DFT results

compound, space group, system, method, remark, result
orthorhombic Zn2GaS3I, Pnma, (0 0 1)-oriented surface, r2SCAN+rVV10, -, E_vac − E_VBM 6.57 eV
cubic Hg26BeS27, F-43m, -, HSEsol, -, D_calc 7.64 g/cm3; decomposition energy ΔE_d (compound minus competing phases) 11 meV per atom
Ti5Ge4N3, R-3m, (0001) surface, r²SCAN, -, "molecular H2O adsorption energy (DFT, r2SCAN) -0.12 eV"
Pd2AuIn, P4/mmm, (101) surface, r²SCAN, -, work function 4.50 eV
Ca2La2Re2O9, P321, -, HSE, -, magnetization M 0.00 μB per atom
monoclinic Ag2HgI4 (silver tetraiodomercurate), P2/m, -, "the study of doping limits (r2SCAN+rVV10, against HSE06's band edges)", -, p-type Fermi level limit above E_v 0.04 eV; n-type pinning energy below the CBM 0.68 eV
triclinic ScTi3Sn7SbO16, P1, -, r²SCAN, -, D_calc 5.30 g/cm3; cohesive energy 5.39 eV atom⁻¹
monoclinic Al4Sb2Te2Se, Cc, -, HSE, -, calculated smallest direct gap 2.26 eV; calculated energy gap including spin-orbit interaction 1.86 eV
FeRh3Al4, P4/mmm, -, r²SCAN, -, bulk elastic modulus 190 GPa
orthorhombic LiAl2TaW2N6, Cmc21, (0 0 1)-oriented surface, r²SCAN, perhaps lowered by a distortion, specific surface energy 2.21 J m⁻²
cubic NiPtZn3Si, F-43m, -, r²SCAN, -, E_form -0.37 eV atom⁻¹
trigonal Hf10Pt3B17, P-3m1, -, r²SCAN, -, E_form -0.99 eV atom⁻¹